DFT results

DFT-LDA predicts that Ti2WNbC4 (P4mm, #99) has a near-Fermi-level density of states (DOS, window half-width ≈ 0.2 eV) of 0.353 states/eV per atom.
DFT (PBEsol) predicts that InGa2NAs2 (Cm, #8) has a near-Fermi-level density of states (DOS, window half-width ≈ 0.2 eV) of 0.090 states/eV per atom, a G_Hill of 41.16 GPa, a Young's modulus (Voigt–Reuss–Hill average) of 105.7 GPa, an isotropic Poisson ratio (VRH) of 0.284, a Vickers hardness HV from an empirical formula of 6.215 GPa and an aggregate compressional wave velocity VP of 4.827 km s⁻¹.
vdW-DF gives Cd3ZnO4 (I4/mmm, #139) a near-Fermi-level density of states (DOS, window half-width ≈ 0.2 eV) of 0.143 states/eV per atom.
r2SCAN+D3(BJ)+SOC gives PdPtAgGa (I4/mmm, #139) (-1% biaxial strain in the (001) plane) a near-Fermi-level density of states (DOS, window half-width ≈ 0.2 eV) of 0.245 states/eV per atom, a ΔE vs. the undeformed cell of 1.620 meV atom⁻¹ and an average in-plane stress (σxx + σyy)/2 (tensile > 0) of -1.710 GPa.
r2SCAN meta-GGA gives NiIr3 (Pm-3m) (remark: doubtful) a near-Fermi-level density of states (DOS, window half-width ≈ 0.2 eV) of 0.886 states/eV per atom.
r2SCAN-L predicts that Ti6O (P-31m, #162) (+3.6% uniaxial strain along [0001]) has a near-Fermi-level density of states (DOS, window half-width ≈ 0.2 eV) of 0.829 states/eV per atom, a ΔE vs. the undeformed cell of 13.87 meV atom⁻¹ and a tension-positive uniaxial stress of 7.989 GPa.
HISS gives BaSrGa2Al2 (P4mm) (remark: doubtful) a near-Fermi-level density of states (DOS, window half-width ≈ 0.2 eV) of 0.115 states/eV per atom.
optB88-vdW predicts that Ba2MnZn2P2O2 (I4/mmm, #139) (on the lattice of Ba2MnZn2As2O2) has a near-Fermi-level density of states (DOS, window half-width ≈ 0.2 eV) of 0.340 states/eV per atom, a spin polarization around the Fermi energy of -73.87 % and a max. atomic spin moment ms of 4.127 μ_B.
LAK predicts that In2B2NSb3 (P3m1) has a near-Fermi-level density of states (DOS, window half-width ≈ 0.2 eV) of 0.187 states/eV per atom.
HSE06 hybrid DFT predicts that In3AuAs4 (I-42m) has a near-Fermi-level density of states (DOS, window half-width ≈ 0.2 eV) of 0.425 states/eV per atom, a C11 of 43.61 GPa, a C12 of 77.05 GPa, a C13 of 52.83 GPa, a C33 of 83.57 GPa and a C44 of 19.03 GPa.
DFT-LDA predicts that Ti3NiPd2Ge3 (Amm2, #38) has a near-Fermi-level density of states (DOS, window half-width ≈ 0.2 eV) of 0.550 states/eV per atom.
MS-B86bl gives Ba2Cu (Amm2, #38) a near-Fermi-level density of states (DOS, window half-width ≈ 0.2 eV) of 0.874 states/eV per atom and a mean magnitude of the group velocity on the Fermi surface of 3.315 10⁵ m/s.
PBEsol+SOC predicts that MoAu6Zn (P4/mmm, #123) (remark: doubtful: a missing or small moment may come from starting with too little spin, or none) has a near-Fermi-level density of states (DOS, window half-width ≈ 0.2 eV) of 0.941 states/eV per atom and a max. atomic spin moment ms of 0.001 μ_B.
HSE06 hybrid DFT gives ZnCuAl (Ama2, #40) (on the lattice of AuCuAl) a near-Fermi-level density of states (DOS, window half-width ≈ 0.2 eV) of 0.148 states/eV per atom.
HSE03 gives Hf4AgC2S (P-6m2, #187) a near-Fermi-level density of states (DOS, window half-width ≈ 0.2 eV) of 0.434 states/eV per atom.
r2SCAN meta-GGA gives Ti2Rh2Co3Ni (Fmmm, #69) (+1.2% uniaxial strain along [001]) a near-Fermi-level density of states (DOS, window half-width ≈ 0.2 eV) of 0.903 states/eV per atom, a ΔE vs. the undeformed cell of 1.264 meV atom⁻¹ and a tension-positive uniaxial stress of 2.793 GPa.
mBEEF predicts that Sn2CGe (R3m) has a near-Fermi-level density of states (DOS, window half-width ≈ 0.2 eV) of 0.096 states/eV per atom.
HSE06 hybrid DFT predicts that Sr2Ru2NiIrAs4 (C222, #21) has a near-Fermi-level density of states (DOS, window half-width ≈ 0.2 eV) of 0.359 states/eV per atom.
r2SCAN+D3(BJ) predicts that MoRh (Cmmm, #65) (on the lattice of VRh) has a near-Fermi-level density of states (DOS, window half-width ≈ 0.2 eV) of 0.813 states/eV per atom and a mean magnitude of the group velocity on the Fermi surface of 3.793 10⁵ m/s.
r2SCAN meta-GGA predicts that Cu2Al (Fm-3m, #225) has a near-Fermi-level density of states (DOS, window half-width ≈ 0.2 eV) of 0.374 states/eV per atom, a mean magnitude of the group velocity on the Fermi surface of 11.52 10⁵ m/s, a ħω_p (directional average) of 9.560 eV and a ρ0λ averaged over transport directions of 6.425 10⁻¹⁶ Ω m².
DFT (PBEsol) gives BaSr2CaPt (P4/mmm, #123) a near-Fermi-level density of states (DOS, window half-width ≈ 0.2 eV) of 0.709 states/eV per atom, a G_Hill of 13.30 GPa, a Young's modulus (Voigt–Reuss–Hill average) of 33.91 GPa, a C11 of 51.25 GPa, a C12 of 11.05 GPa and a C13 of 13.31 GPa.
HSEsol predicts that Mo2InSn3 (Fmm2, #42) has a near-Fermi-level density of states (DOS, window half-width ≈ 0.2 eV) of 0.457 states/eV per atom.
DFT (PBEsol) predicts that TaPd2 (Immm) (+3.6% biaxial strain in the (001) plane) (remark: doubtful: the average over energy may be far from the value at the Fermi level itself, and can even change the other way) has a near-Fermi-level density of states (DOS, window half-width ≈ 0.2 eV) of 0.629 states/eV per atom.
r2SCAN meta-GGA predicts that half-Heusler MgPtSb (F-43m) (+1% biaxial strain in the (110) plane, other dimensions held) has a near-Fermi-level density of states (DOS, window half-width ≈ 0.2 eV) of 0.400 states/eV per atom, a mean magnitude of the group velocity on the Fermi surface of 8.300 10⁵ m/s, a ΔE vs. the undeformed cell of 2.970 meV atom⁻¹ and an average in-plane stress (σxx + σyy)/2 (tensile > 0) of 2.228 GPa.